Simulation summary

Q: What does ωB97X-D3(BJ) give for the gas-phase oxidative addition of SiH<sub>2</sub>Cl<sub>2</sub> to Rh(Me-amd)(CO)<sub>2</sub>, giving Rh(Me-amd)(SiH<sub>2</sub>Cl)Cl(CO)<sub>2</sub> (Me-amd: N,N'-dimethylacetamidinate) (remark: the path may end in a higher isomer of the product)?
A: The Si-Cl distance (broken bond, in the product) is 4.71 Å, the Si-Cl Mayer bond order (broken bond, in the product) is 0.06, the Rh-Si distance (new bond in the product) is 2.30 Å, the Rh-Si Mayer bond order (new bond in the product) is 0.82, the Rh-Cl distance (new bond in the product) is 2.47 Å and the Rh-Cl Mayer bond order (new bond in the product) is 0.79.

Task: estimate the ωB97X-D3(BJ) result for the gas-phase proton-transfer reaction SiCl(OH)<sub>3</sub> + H<sub>2</sub>O → Si(OH)<sub>4</sub> + HCl.
Answer: Si-Cl distance (reacting bond in the first reactant) 2.06 Å, Si-Cl Mayer bond order (reacting bond in the first reactant) 1.13, Hirshfeld charge on the Si in the first reactant 0.52 e, H-O distance (reacting bond in the second reactant) 0.96 Å and H-O Mayer bond order (reacting bond in the second reactant) 1.00

Q: What does ωB97X-D3(BJ) give for the gas-phase proton-transfer reaction SiH<sub>2</sub>Cl<sub>2</sub> + H<sub>2</sub> → SiH<sub>3</sub>Cl + HCl?
A: The Si-Cl distance (reacting bond in the first reactant) is 2.04 Å, the Si-Cl Mayer bond order (reacting bond in the first reactant) is 1.18, the Hirshfeld charge on the Si in the first reactant is 0.35 e, the H-H distance (reacting bond in the second reactant) is 0.76 Å and the H-H Mayer bond order (reacting bond in the second reactant) is 1.00.

Q: What does ωB97X-D3(BJ) give for the gas-phase ligand exchange SiCl2(CH3)2 + Al(CH3)3 → SiCl(CH3)3 + Al(CH3)2Cl?
A: The Si-Cl distance (reacting bond in the first reactant) is 2.06 Å, the Si-Cl Mayer bond order (reacting bond in the first reactant) is 1.15, the Hirshfeld charge on the Si in the first reactant is 0.38 e, the Al-C distance (reacting bond in the second reactant) is 1.96 Å, the Al-C Mayer bond order (reacting bond in the second reactant) is 1.05 and the Hirshfeld charge on the Al in the second reactant is 0.59 e.

Task: estimate the ωB97X-D3(BJ) result for the TS of the ligand exchange InCl<sub>3</sub>(g) + SiF<sub>4</sub>(g) → InCl<sub>2</sub>F(g) + SiClF<sub>3</sub>(g) (on the singlet potential energy surface).
Answer: Si-Cl distance (forming bond) 2.33 Å and Si-Cl Mayer bond order (forming bond) 0.68

Q: What does ωB97X-D3(BJ) give for an intermediate along the protonolysis pathway SiCl(NH<sub>2</sub>)<sub>3</sub>(g) + NH<sub>3</sub>(g) → Si(NH<sub>2</sub>)<sub>4</sub>(g) + HCl(g) (spin multiplicity 1, reacting bonds limited to the existing H-N and the new Si-N)?
A: The Si-Cl distance (bond that the reaction breaks) is 3.39 Å, the Si-Cl Mayer bond order (bond that the reaction breaks) is 0.11, the H-N distance (bond that the reaction breaks) is 1.11 Å, the H-N Mayer bond order (bond that the reaction breaks) is 0.71, the Si-N distance (bond that the reaction forms) is 1.84 Å and the Si-N Mayer bond order (bond that the reaction forms) is 0.83.

Q: What does ωB97X-D3(BJ) give for the reactant complex of the gas-phase ligand exchange CoCl2 + Si2H6 → CoHCl + SiH3SiH2Cl (quartet)?
A: The Si-Cl distance (bond that the reaction forms) is 3.36 Å and the Si-Cl Mayer bond order (bond that the reaction forms) is 0.04.

Task: estimate the ωB97X-D3(BJ) result for the gas-phase ligand exchange SiCl2(CH2CH3)2 + Zn(C2H5)2 → SiCl(CH2CH3)3 + Zn(C2H5)Cl.
Answer: Si-Cl distance (reacting bond in the first reactant) 2.06 Å, Si-Cl Mayer bond order (reacting bond in the first reactant) 1.15, Hirshfeld charge on the Si in the first reactant 0.37 e, Zn-C distance (reacting bond in the second reactant) 1.96 Å, Zn-C Mayer bond order (reacting bond in the second reactant) 0.97 and Hirshfeld charge on the Zn in the second reactant 0.48 e